Computed values

Formula; Symmetry; System; Method; Remark; Result
wurtzite BeO; -; N interstitial; r2SCAN; this charge state isn't settled; "minimum N–O interatomic distance in charge state +2 1.17 Å; minimum N–O interatomic distance in charge state 0 1.34 Å; minimum N–O interatomic distance in charge state -1 1.41 Å; minimum N–Be interatomic distance in charge state -3 1.65 Å"
tetragonal PbTiO₃; -; N interstitial; DD-RSH-CAM; this charge state isn't settled; "minimum N–O interatomic distance in charge state +3 1.23 Å; minimum N–O interatomic distance in charge state 0 1.32 Å; minimum N–O interatomic distance in charge state -1 1.42 Å; minimum N–Ti interatomic distance in charge state -3 1.87 Å"
corundum-type Ga₂O₃; -; N interstitial; DD-RSH-CAM; -; "minimum N–O interatomic distance in charge state +5 1.23 Å; minimum N–O interatomic distance in charge state +3 1.38 Å; minimum N–O interatomic distance in charge state +2 1.30 Å; minimum N–O interatomic distance in charge state 0 1.30 Å; minimum N–O interatomic distance in charge state -1 1.40 Å; minimum N–Ga interatomic distance in charge state -3 1.90 Å"
ordered Hf₀.₅Zr₀.₅O₂; Cmmm, no. 65; substitutional N on the O site, site 4g, first coordination shell of 1 Hf and 2 Zr, d_avg = 2.10 Å; DD-RSH-CAM; -; "minimum N–O interatomic distance in charge state +5 1.23 Å; off-center displacement of N (charge state +5) 2.00 Å; minimum N–Hf interatomic distance in charge state 0 2.15 Å; off-center displacement of N (charge state 0) 0.02 Å"
ferroelectric LiTaO₃; -; substitutional N on the O site; DD-RSH-CAM; -; "minimum N–O interatomic distance in charge state +5 1.22 Å; off-center displacement of N (charge state +5) 1.52 Å; minimum N–O interatomic distance in charge state +4 1.33 Å; off-center displacement of N (charge state +4) 1.55 Å; minimum N–Ta interatomic distance in charge state -1 1.87 Å; off-center displacement of N (charge state -1) 0.04 Å"
alpha-TeO₂; P4₁2₁2, no. 92; N interstitial; r2SCAN; this charge state isn't settled; "minimum N–O interatomic distance in charge state +3 1.25 Å; minimum N–O interatomic distance in charge state 0 1.28 Å; minimum N–Te interatomic distance in charge state -3 1.97 Å"
tetragonal BaTiO₃; P4mm, no. 99; substitutional N on the O site, 2c Wyckoff site, 2 Ti neighbors, mean distance 1.99 Å; DD-RSH-CAM; the perfect host is probably unstable at 0 K; "minimum N–O interatomic distance in charge state +5 1.21 Å; off-center displacement of N (charge state +5) 1.04 Å; minimum N–O interatomic distance in charge state +4 1.28 Å; off-center displacement of N (charge state +4) 1.68 Å; minimum N–O interatomic distance in charge state +3 1.40 Å; off-center displacement of N (charge state +3) 1.52 Å"
hexagonal La₂O₃; -; N interstitial; DD-RSH-CAM; -; "minimum N–O interatomic distance in charge state +3 1.23 Å; minimum N–O interatomic distance in charge state +2 1.33 Å; minimum N–O interatomic distance in charge state +1 1.22 Å; minimum N–O interatomic distance in charge state 0 1.33 Å; minimum N–O interatomic distance in charge state -1 1.40 Å"
HfO2; Pca21; interstitial N; HSE06; -; "minimum N–O interatomic distance in charge state +3 1.40 Å; minimum N–O interatomic distance in charge state +2 1.29 Å; minimum N–O interatomic distance in charge state +1 1.39 Å; minimum N–O interatomic distance in charge state 0 1.33 Å; minimum N–O interatomic distance in charge state -1 1.47 Å; minimum N–Hf interatomic distance in charge state -3 2.06 Å"
ZrO2; Pca21; N on O's site, on the 4a site with 3 Zr + 1 O neighbours at a mean 2.23 Å; HSE06; -; "minimum N–O interatomic distance in charge state +5 1.25 Å; off-center displacement of N (charge state +5) 1.88 Å; minimum N–O interatomic distance in charge state +4 1.32 Å; off-center displacement of N (charge state +4) 1.59 Å; minimum N–O interatomic distance in charge state +3 1.42 Å; off-center displacement of N (charge state +3) 1.46 Å"
bixbyite In₂O₃; Ia3̄, no. 206; substitutional N on the O site; r2SCAN; this charge state isn't settled; "minimum N–O interatomic distance in charge state +3 1.30 Å; off-center displacement of N (charge state +3) 0.86 Å; minimum N–O interatomic distance in charge state +2 1.41 Å; off-center displacement of N (charge state +2) 0.79 Å; minimum N–In interatomic distance in charge state 0 2.14 Å; off-center displacement of N (charge state 0) 0.11 Å"
Pb₂ZrTiO₆ (lead zirconium titanium oxide); R3m, no. 160; N interstitial; r2SCAN; -; "minimum N–O interatomic distance in charge state +3 1.29 Å; minimum N–O interatomic distance in charge state 0 1.36 Å; minimum N–O interatomic distance in charge state -1 1.46 Å"